Calculated properties

1. K2Pd3Ge (R-3m): derived from VASP (r²SCAN-L) and from the RPA on formation and cohesion (on r²SCAN's orbitals) abs(ΔE_f(RPA) − ΔE_f(DFT)) 0.03 eV atom⁻¹
2. HfTe (I41md): derived from our DFT code (r²SCAN) and from the RPA on formation and cohesion (on r²SCAN's orbitals) abs(ΔE_f(RPA) − ΔE_f(DFT)) 0.01 eV atom⁻¹
3. Be2 Cu1 Ga1 Se4 (I-4, tetragonal): derived from our DFT code (r²SCAN) and from the RPA on formation and cohesion (on r²SCAN's orbitals) abs(ΔE_f(RPA) − ΔE_f(DFT)) 0.08 eV atom⁻¹
4. CaSiP2 (I-42d): derived from VASP (r²SCAN) and from the RPA on formation and cohesion (on r²SCAN's orbitals) abs(ΔE_f(RPA) − ΔE_f(DFT)) 0.03 eV atom⁻¹
5. N3 O6 Rh1 (R-3, rhombohedral): derived from VASP (r²SCAN) and from the RPA on formation and cohesion (on r²SCAN's orbitals) abs(ΔE_f(RPA) − ΔE_f(DFT)) 0.14 eV atom⁻¹
6. Ca1 Mg2 Pd1 (Cmcm, orthorhombic): derived from our DFT code (r²SCAN) and from the RPA on formation and cohesion (on r²SCAN's orbitals) abs(ΔE_f(RPA) − ΔE_f(DFT)) 0.02 eV atom⁻¹
7. Si3 Ti1 W4 (I4/mcm, tetragonal): derived from our DFT code (r²SCAN) and from the RPA on formation and cohesion (on r²SCAN's orbitals) abs(ΔE_f(RPA) − ΔE_f(DFT)) 0.06 eV atom⁻¹
8. BaIn2 (Imma): derived from our DFT code (r²SCAN) and from the RPA on formation and cohesion (on r²SCAN's orbitals) abs(ΔE_f(RPA) − ΔE_f(DFT)) 0.09 eV atom⁻¹
9. Al3 Ge1 Pd4 (R3, rhombohedral): derived from our DFT code (r²SCAN) and from the RPA on formation and cohesion (on r²SCAN's orbitals) abs(ΔE_f(RPA) − ΔE_f(DFT)) 0.03 eV atom⁻¹
10. Ba2 Ge1 Pd3 (R-3m, rhombohedral): derived from VASP (r²SCAN-L) and from the RPA on formation and cohesion (on r²SCAN's orbitals) abs(ΔE_f(RPA) − ΔE_f(DFT)) 0.02 eV atom⁻¹
11. Al1 N1 Sc3 (Pm-3m, cubic): derived from VASP (SCAN) and from the RPA on formation and cohesion (on r²SCAN's orbitals) abs(ΔE_f(RPA) − ΔE_f(DFT)) 0.08 eV atom⁻¹
12. potassium metavanadate (Pbcm, orthorhombic): derived from our DFT code (r²SCAN) and from the RPA on formation and cohesion (on r²SCAN's orbitals) abs(ΔE_f(RPA) − ΔE_f(DFT)) 0.13 eV atom⁻¹
13. Mo2 N4 Ti1 (C2/m, monoclinic): derived from VASP (r²SCAN) and from the RPA on formation and cohesion (on r²SCAN's orbitals) abs(ΔE_f(RPA) − ΔE_f(DFT)) 0.20 eV atom⁻¹
14. As2 Hf1 Sr1 (R-3m, rhombohedral): derived from our DFT code (r²SCAN) and from the RPA on formation and cohesion (on r²SCAN's orbitals) abs(ΔE_f(RPA) − ΔE_f(DFT)) 0.11 eV atom⁻¹
15. Ir1 N3 O6 (R3, rhombohedral): derived from VASP (r²SCAN) and from the RPA on formation and cohesion (on r²SCAN's orbitals) abs(ΔE_f(RPA) − ΔE_f(DFT)) 0.15 eV atom⁻¹
16. Al1 Cu2 Ga1 S4 (I-4, tetragonal): derived from our DFT code (r²SCAN) and from the RPA on formation and cohesion (on r²SCAN's orbitals) abs(ΔE_f(RPA) − ΔE_f(DFT)) 0.05 eV atom⁻¹
17. zinc aluminate spinel: derived from our DFT code (r²SCAN) and from the RPA on formation and cohesion (on r²SCAN's orbitals) abs(ΔE_f(RPA) − ΔE_f(DFT)) 0.10 eV atom⁻¹
18. ferroelectric lithium tantalate: derived from our DFT code (r²SCAN) and from the RPA on formation and cohesion (on r²SCAN's orbitals) abs(ΔE_f(RPA) − ΔE_f(DFT)) 0.05 eV atom⁻¹
19. Sr3(AsO4)2 (R-3m): derived from our DFT code (r²SCAN) and from the RPA on formation and cohesion (on r²SCAN's orbitals) abs(ΔE_f(RPA) − ΔE_f(DFT)) 0.09 eV atom⁻¹
20. clinopyroxene-type lithium metavanadate: derived from our DFT code (r²SCAN) and from the RPA on formation and cohesion (on r²SCAN's orbitals) abs(ΔE_f(RPA) − ΔE_f(DFT)) 0.14 eV atom⁻¹
21. In2 Sr1 (P63/mmc, hexagonal): derived from our DFT code (r²SCAN) and from the RPA on formation and cohesion (on r²SCAN's orbitals) abs(ΔE_f(RPA) − ΔE_f(DFT)) 0.11 eV atom⁻¹